DFT results

* InCoBaO₄ [C2/c]: PET-OMat, harmonic, on a structure that the potential relaxed and DFT didn't lowest optical phonon at Γ (negative if imaginary) by a learned potential 47 cm⁻¹, highest phonon at Γ without the LO shift by a learned potential 693 cm⁻¹, lowest phonon among the waves that double the cell (negative if imaginary) by a learned potential 27 cm⁻¹, most imaginary phonon (negative, or 0 if there is none) by a learned potential 0 cm⁻¹, top of the phonon spectrum by a learned potential 695 cm⁻¹, mean phonon frequency by a learned potential 269 cm⁻¹